Computed values

[DFT-LDA] Ti3MoAl2 (P-3m1) (remark: doubtful: the average over energy may be far from the value at the Fermi level itself, and can even change the other way): density of states within about 0.2 eV of the Fermi energy = 0.481 states/eV per atom
[TM] Sn9Si7 (P3m1) (remark: doubtful: the cell isn't fully relaxed): density of states within about 0.4 eV of the Fermi energy = 0.180 states/eV per atom
[HSE06+BSE] trigonal SrPbMgH6 (strontium lead magnesium hydride) (P3m1), +3.6% shear, axes [0001] and [1-100]: median optical transition energy E_med = 4.118 eV
[rVV10] triclinic C9H7As3 (P-1): lowest ω_opt(Γ) (< 0 if imaginary) = 24.22 cm^-1
[GGA-PBEsol] trigonal AlBaGeH (P3m1), ε_[0001] = +1%, uniaxial: lowest ω_opt(Γ) (< 0 if imaginary) = 108.0 cm^-1
[DFT-LDA] V4GaC2As (P-6m2): density of states within about 0.2 eV of the Fermi energy = 0.559 states/eV per atom
[r²SCAN] orthorhombic GaIn3As2Sb2 (Pmm2), ε_[010] = +0.5%, uniaxial: atomic volume = 30.3 Å3/atom
[r²SCAN] orthorhombic NaTbO2 (sodium terbium oxide) (Imma) (remark: doubtful: it includes the strain energy of another functional's geometry): ΔH_f = -3.00 eV atom⁻¹
[r2SCAN+SOC] Mo4VN4 (I4/m): atomic volume = 10.4 Å3/atom
[DFT-LDA] orthorhombic Ti-Ir compound TiIr2 (Cmcm) (remark: doubtful: it includes the strain energy of another functional's geometry): ΔH_f = -0.59 eV atom⁻¹
[r²SCAN] orthorhombic Ca2SO (Pmma) (remark: doubtful): m_h* (harmonic average over directions) = 0.452 m_e
[r2SCAN0] trigonal RuSrTeO6 (P312): largest atomic spin magnetic moment = 1.631 Bohr magnetons
[r²SCAN] tetragonal RbMgCuTe2 (rubidium magnesium copper telluride) (I-4m2), ε_[110] = +3%, uniaxial: strain energy = 2.025 meV atom⁻¹, uniaxial stress (tension positive) = 0.736 GPa
[GGA-PBEsol] orthorhombic Sn3GeSi2 (C222_1) (remark: doubtful: it relaxed to a cell whose proportions differ from the given one's by over 8%): calculated band gap = 0.16 eV
[r²SCAN] Sr2PbB3P3O15 (C2), +3% uniaxial strain along [100]: strain energy = 3.963 meV atom⁻¹, uniaxial stress (tension positive) = 3.745 GPa
[GGA-PBEsol] cubic Ta-Nb-W-Mo compound TaNbWMo (F-43m) (remark: without LO-TO splitting): maximum zone-center phonon frequency (no LO-TO splitting) = 244 cm^-1
[DFT-LDA] TiNi6Al (Pmm2) (remark: doubtful: it includes the strain energy of another functional's geometry): ΔH_f = -0.43 eV atom⁻¹
[r²SCAN] Co2AlSn2 (P-3m1), +2% biaxial strain in the (10-10) plane: atomic volume = 16.2 Å3/atom
[DFT-LDA] orthorhombic Ge3Si (Imm2): atomic volume = 21.8 Å3/atom
[HSE06+D3] monoclinic C5H13Cl3N2Zn (P2_1), pressurized to 2 GPa: calculated band gap = 6.84 eV
[r2SCAN+rVV10] rhombohedral Y2Sb2Te3 (R-3m): atomic volume = 33.2 Å3/atom
[GGA-PBEsol] trigonal MoNb3C2N2 (P3m1) (remark: doubtful: two programs disagree under PBEsol): extinction coefficient k at 589 nm = 2.387
[r2SCANh] trigonal LiRbGeF6 (P312): calculated min. direct gap = 8.357 eV
[SevenNet-0 (machine-learned potential)] MgSc2SnO6 (P-6m2): elastic stiffness constant C44 = 70.29 GPa, ν_VRH = 0.366, speed of sound (longitudinal, polycrystalline) = 6.875 km s⁻¹, shear sound speed (polycrystalline) = 3.156 km s⁻¹, Debye temperature from elastic constants = 457.5 K